crystal; symmetry; theory; remark; net moment [μB per atom]
BaPd5; P6/mmm, #191; DFT (r2SCAN); -; 0.0
RuCuAl2; P4/mmm; DFT (r2SCAN); -; 0.0
Ba2PdTiO6; Fm-3m, #225; r2SCAN+rVV10; -; 0.0
Th3C2Bi2; R-3m, #166; r2SCAN+D4; -; 0.0
BaPdSnSe4; I4/mcm, #140; DFT (r2SCAN); -; 0.0
Mg2PtAu; P4/mmm, #123; DFT (r2SCAN); -; 0.0
ordered TiGe1.5Si0.5; C222_1, #20; DFT (r2SCAN); -; 0.0
ReB3O8; Amm2, #38; DFT (r2SCAN); -; 0.0
Sm3Co2Ge3; Cmcm, #63; DFT (r2SCAN); 4f moments left out; 0.0
Ba3CrO5; P4/mmm; DFT (r2SCAN); -; 0.0
TaNi5BiSe; Cmmm; r2SCAN+rVV10; -; 0.0
CsHf3TiN5; P2_1/m, #11; DFT (r2SCAN); -; 0.0
Li4Mg9Ta2O16; R-3m; DFT (r2SCAN); -; 0.0
TaSi; Immm, #71; DFT (r2SCAN); -; 0.0
Ca3VO4; R-3m; r2SCAN+U; -; 0.0
Sc2Co6B; I4/mmm, #139; DFT (r2SCAN); -; 0.0
Hf2Pt2SnGe; R3m, #160; r2SCAN+rVV10; -; 0.0
Ca7Ta16PoO48; I-42m; r2SCANh; -; 0.0
Sr3ZrTi2N6; Pmmn, #59; DFT (r2SCAN); -; 0.0
Y4C3; I-43d, #220; r2SCANh; -; 0.0
Mg3In2Si3O12; Pnma, #62; DFT (PBEsol); -; 0.0
double perovskite Ba2ScTaO6; Fm-3m; DFT (r2SCAN); -; 0.0
CdBe2S3; Cmc21; r2SCAN+rVV10; -; 0.0
Fe3Al2Si3O12; Ia-3d; hybrid DFT (HSE06); the magnetic order is undecided; 0.2
BiWSbO6; Pca2_1, #29; DFT (r2SCAN); -; 0.0
Bi2OTeS; P4/nmm; r2SCAN+D4; -; 0.0
YSc2Mo4Ge2Si2; Immm, #71; DFT (r2SCAN); -; 0.0
GeSi17C18; Cm, #8; HSE06+D3; -; 0.0
Y6Hf12Ga4N9; C2/m, #12; DFT (r2SCAN); -; 0.0
C49 TiSi2; -; DFT (PBEsol); -; 0.0
ZnGaON; Pmn21; DFT (r2SCAN); -; 0.0
Pb3HfO8; P2, #3; DFT (r2SCAN); -; 0.0